Simulation summary

At the MACE-MPA-0 (machine-learned potential) level, LaFeMoC₂ [I4̄m2] shows a maximum phonon frequency at Γ (simulation cell) of 505.9 cm^-1 and an E_mix (ref. LaFe₂C₂ and LaMo₂C₂, both I4/mmm) of 28.02 meV atom⁻¹. At the r²SCAN level, V₂CGe MAX phase shows a formation energy of -0.57 eV/atom.